Computed values

a-SiO2 (4.1 OH/nm²), band of the rock of CH3 bonded to C (mixed with the rock of CH3 bonded to N; the higher in wavenumber of 2 such; one mode per cell) at the reacting site before the step O-H* + (O)2Hf(NEtMe)2* → (O)3Hf(NEtMe)* + HNEtMe (earlier: Hf(NEtMe)4 binds at O-H and loses NEtMe as HNEtMe, then the grafted group loses NEtMe as HNEtMe to another O-H), computational cell 1.5 nm² in area; GGA-PBEsol (remark: not checked against measurements; one small patch, and a learned potential made the glass); integrated IR absorption intensity per cell, polarised along the surface normal: 0.5 km/mol
Si(111) with 100% of its topmost atoms present as Si–H (one H each), band of the C-C stretch of CH3 bonded to C (mixed with the rock of CH3 bonded to C; the higher in wavenumber of 2 such; 3 modes per cell) at the reacting site after the step Si-H* + Hf(NEtMe)4 → Si-Hf(NEtMe)3* + HNEtMe, computational cell 1.2 nm² in area; rev-vdW-DF2 (remark: not checked against measurements; the product may have lower forms); integrated IR absorption intensity per cell, polarised along the surface normal: 0.6 km/mol
adsorbate-free Ru(0001), band of the C-H stretch of CH3 bonded to C (the lower in wavenumber of 2 such; 2 modes per cell) at the reacting site after the step SiH3(NiPr2) → SiH3* + NiPr2*, computational cell 1.0 nm² in area; rev-vdW-DF2 (remark: not checked against measurements; the product may have lower forms); integrated IR absorption intensity per cell, polarised along the surface normal: 10 km/mol
hydroxyl-terminated hexagonal La2O3(0001) with a surface OH density of 10.0 nm⁻², band of the symmetric La-O stretch of OH bonded to Hf and two La (mixed with the skeletal bend at Hf bonded to three Cl and three O; one mode per cell) at the reacting site before the step O-HfCl3* + H2O → O-HfCl2(OH)* + HCl (earlier: HfCl4 binds at O-H and loses Cl as HCl), computational cell 1.2 nm² in area; GGA-PBEsol (remark: not checked against measurements; one of several forms of this termination; less sure, as it couples to atoms that were held); integrated IR absorption intensity per cell, polarised along the surface normal: 8.6 km/mol